According to r²SCAN, the 119Sn Mössbauer spectrum of Sn in P63/mmc has an average isomer shift relative to CaSnO3 or SnO2 of 2.95 mm/s.
At the r²SCAN level, Sn-119 Moessbauer spectrometry of Sn4V6Hf in R-3m shows an average isomer shift relative to CaSnO3 or SnO2 of 1.61 mm/s.
According to r²SCAN, Sn-119 Moessbauer spectrometry of Sn2NiY2 in C2/m has an average isomer shift relative to CaSnO3 or SnO2 of 1.76 mm/s.
According to r²SCAN, Sn-119 Moessbauer spectrometry of Sn3V4Nb2C3 in C2/c has an average isomer shift relative to CaSnO3 or SnO2 of 1.98 mm/s.
According to r²SCAN, Sn-119 Moessbauer spectrometry of Sn2IrLa2 in C2/m has an average isomer shift relative to CaSnO3 or SnO2 of 1.88 mm/s.
According to r²SCAN, the 119Sn Mössbauer spectrum of SrMgSn in P-62m has an average isomer shift relative to CaSnO3 or SnO2 of 1.84 mm/s.
At the r²SCAN level, Sn-119 Moessbauer spectrometry of Sn3PdY in Cmmm shows an average isomer shift relative to CaSnO3 or SnO2 of 1.87 mm/s.
According to r²SCAN, Sn-119 Moessbauer spectrometry of Sn2ZnSr2 in C2/m has an average isomer shift relative to CaSnO3 or SnO2 of 1.94 mm/s.
According to r²SCAN, Sn-119 Moessbauer spectrometry of Sn2Ni3Zr2 in R3m has an average isomer shift relative to CaSnO3 or SnO2 of 1.39 mm/s.
At the r²SCAN level, Sn-119 Moessbauer spectrometry of Sn6Ta6Sc in P6/mmm shows an average isomer shift relative to CaSnO3 or SnO2 of 1.70 mm/s.
At the r²SCAN+rVV10 level, Sn-119 Moessbauer spectrometry of Sn2BiLiSe4 in P2/m shows an average isomer shift relative to CaSnO3 or SnO2 of 3.72 mm/s.
According to r²SCAN+rVV10, Sn-119 Moessbauer spectrometry of BiSn2 in Fmmm has an average isomer shift relative to CaSnO3 or SnO2 of 2.65 mm/s.
At the r²SCAN level, the 119Sn Mössbauer spectrum of Ba2Sn3Ge2 in C2/m shows an average isomer shift relative to CaSnO3 or SnO2 of 2.46 mm/s.
According to r²SCAN+rVV10, Sn-119 Moessbauer spectrometry of Sn2GeTe3 in Pm has an average isomer shift relative to CaSnO3 or SnO2 of 3.42 mm/s.
At the r²SCAN level, Sn-119 Moessbauer spectrometry of Sn2CoLa2 in C2/m shows an average isomer shift relative to CaSnO3 or SnO2 of 1.88 mm/s.
According to r²SCAN, Sn-119 Moessbauer spectrometry of Sn4Rh6Sc in P-6m2 has an average isomer shift relative to CaSnO3 or SnO2 of 1.55 mm/s.
At the r²SCAN level, Sn-119 Moessbauer spectrometry of Sn4Y3La2 in P2_1/c shows an average isomer shift relative to CaSnO3 or SnO2 of 1.85 mm/s.
At the r²SCAN level, Sn-119 Moessbauer spectrometry of Sn6Cu4Zr3 in I4/mmm shows an average isomer shift relative to CaSnO3 or SnO2 of 1.76 mm/s.
At the r²SCAN level, Sn-119 Moessbauer spectrometry of Sn3Ni12Ge in P4/mmm shows an average isomer shift relative to CaSnO3 or SnO2 of 1.41 mm/s.
According to r²SCAN+rVV10, Sn-119 Moessbauer spectrometry of Bi2Sn4Ba in C2/m has an average isomer shift relative to CaSnO3 or SnO2 of 2.77 mm/s.
According to r²SCAN, Sn-119 Moessbauer spectrometry of Sn4Zn4Y3 in Immm has an average isomer shift relative to CaSnO3 or SnO2 of 1.66 mm/s.
According to r²SCAN, Sn-119 Moessbauer spectrometry of Sn3InRh2Ca2 in Cm has an average isomer shift relative to CaSnO3 or SnO2 of 1.81 mm/s.
At the r²SCAN level, Sn-119 Moessbauer spectrometry of Sn4Pd2Ir in R-3m shows an average isomer shift relative to CaSnO3 or SnO2 of 1.99 mm/s.
At the r²SCAN level, Sn-119 Moessbauer spectrometry of Sn11La5 in Immm shows an average isomer shift relative to CaSnO3 or SnO2 of 2.27 mm/s.